{"compound": "GaZrMoO6", "space_group": "P4_2nm, tetragonal", "method": "r2SCAN+U", "rms displacement of Ga along c at 298 K [angstrom]": 0.062, "rms displacement of Ga perpendicular to c at 298 K [angstrom]": 0.071, "rms displacement of Zr along c at 298 K [angstrom]": 0.066, "rms displacement of Zr perpendicular to c at 298 K [angstrom]": 0.079, "rms displacement of Mo along c at 298 K [angstrom]": 0.057, "rms displacement of Mo perpendicular to c at 298 K [angstrom]": 0.061}
{"compound": "Bi3O4Cl", "space_group": "C2/c, monoclinic", "method": "r2SCAN", "r.m.s. amplitude of vibration of chlorine parallel to the a axis at 298 K [angstrom]": 0.181, "rms displacement of Cl along the b axis at 298 K [angstrom]": 0.160, "rms displacement of Cl along c at 298 K [angstrom]": 0.153}
{"compound": "BaSnP2Se8", "space_group": "P-3, trigonal", "method": "r2SCAN+rVV10", "rms displacement of Ba along c at 298 K [angstrom]": 0.132, "rms displacement of Ba perpendicular to c at 298 K [angstrom]": 0.150, "rms displacement of Sn along c at 298 K [angstrom]": 0.108, "rms displacement of Sn perpendicular to c at 298 K [angstrom]": 0.109, "rms displacement of P along c at 298 K [angstrom]": 0.106, "rms displacement of P perpendicular to c at 298 K [angstrom]": 0.096}
{"compound": "Na3DyCl6", "space_group": "P2_1/c, monoclinic", "method": "r2SCAN+rVV10", "r.m.s. amplitude of vibration of sodium parallel to the a axis at 298 K [angstrom]": 0.183, "rms displacement of Na along the b axis at 298 K [angstrom]": 0.155, "rms displacement of Na along c at 298 K [angstrom]": 0.222, "r.m.s. amplitude of vibration of dysprosium parallel to the a axis at 298 K [angstrom]": 0.130, "rms displacement of Dy along the b axis at 298 K [angstrom]": 0.119, "rms displacement of Dy along c at 298 K [angstrom]": 0.130}
{"compound": "Ba3SrCa2Te6", "space_group": "C2/m, monoclinic", "method": "r2SCAN+rVV10", "r.m.s. amplitude of vibration of barium parallel to the a axis at 298 K [angstrom]": 0.111, "rms displacement of Ba along the b axis at 298 K [angstrom]": 0.108, "rms displacement of Ba along c at 298 K [angstrom]": 0.111, "r.m.s. amplitude of vibration of strontium parallel to the a axis at 298 K [angstrom]": 0.109, "rms displacement of Sr along the b axis at 298 K [angstrom]": 0.107, "rms displacement of Sr along c at 298 K [angstrom]": 0.106}
{"compound": "PdGeS3", "space_group": "C2/m, monoclinic", "method": "r2SCAN+rVV10", "r.m.s. amplitude of vibration of palladium parallel to the a axis at 298 K [angstrom]": 0.120, "rms displacement of Pd along the b axis at 298 K [angstrom]": 0.085, "rms displacement of Pd along c at 298 K [angstrom]": 0.112, "r.m.s. amplitude of vibration of germanium parallel to the a axis at 298 K [angstrom]": 0.129, "rms displacement of Ge along the b axis at 298 K [angstrom]": 0.085, "rms displacement of Ge along c at 298 K [angstrom]": 0.113}
{"compound": "Y2Si4CN6", "space_group": "P2_1/c, monoclinic", "method": "r2SCAN", "r.m.s. amplitude of vibration of carbon parallel to the a axis at 298 K [angstrom]": 0.058, "rms displacement of C along the b axis at 298 K [angstrom]": 0.055, "rms displacement of C along c at 298 K [angstrom]": 0.058, "r.m.s. amplitude of vibration of nitrogen parallel to the a axis at 298 K [angstrom]": 0.070, "rms displacement of N along the b axis at 298 K [angstrom]": 0.085, "rms displacement of N along c at 298 K [angstrom]": 0.070}
{"compound": "orthorhombic Li4SnS4", "method": "r2SCAN", "r.m.s. amplitude of vibration of lithium parallel to the a axis at 298 K [angstrom]": 0.149, "rms displacement of Li along the b axis at 298 K [angstrom]": 0.196, "rms displacement of Li along c at 298 K [angstrom]": 0.196, "r.m.s. amplitude of vibration of tin parallel to the a axis at 298 K [angstrom]": 0.110, "rms displacement of Sn along the b axis at 298 K [angstrom]": 0.111, "rms displacement of Sn along c at 298 K [angstrom]": 0.102}